Within HSE06 hybrid DFT, Au7Nb6 in R-3m (on the lattice of Nb6Ni7) is found to have a DOS within ~0.4 eV of EF of 0.557 states/eV per atom.
Within r2SCAN+rVV10, Fe4B3 in C2/c (+4.5% shear strain between [001] and [010]) is found to have a DOS within ~0.4 eV of EF of 0.474 states/eV per atom, a spin polarisation near the Fermi level of -28.50 % and a largest single-site spin moment (m_max) of 2.239 Bohr magnetons.
Co2FeB in Pnma (+1.2% biaxial strain in the (010) plane) was studied in r2SCAN meta-GGA, where its DOS within ~0.4 eV of EF equals 0.662 states/eV per atom, its spin polarisation near the Fermi level equals -57.05 %, its largest single-site spin moment (m_max) equals 2.895 Bohr magnetons, its strain energy equals 2.910 meV/atom and its mean biaxial stress (tension positive) equals 3.970 GPa.
Within DFT (PBEsol), Fe2PtPd4Ni5 in Pm (+0.75% biaxial strain in the (001) plane) is found to have a DOS within ~0.4 eV of EF of 1.058 states/eV per atom, a spin polarisation near the Fermi level of -49.14 %, a largest single-site spin moment (m_max) of 3.041 Bohr magnetons, a strain energy of 1.401 meV/atom and a mean biaxial stress (tension positive) of 2.407 GPa.